Computed values

Q: What does r2SCAN with half a core hole give for an O atom (neighbours Ga at 1.85 Å (which has 4 O), Ga at 1.88 Å (4 O), In at 2.20 Å (6 O)) in amorphous InGaZnO4 of low density (4.75 g/cm³) (defect-free, quenched sample 6, 1 eV broadening, energy scale calibrated to ZnO's measured peak) (remark: not checked against measurements; a learned potential made the glass)?
A: The peak absorption cross section at the oxygen K edge (1st peak out of 2) is 1.21 Mb and the O K-edge XAS peak cross-section (peak 2 of 2) is 1.14 Mb.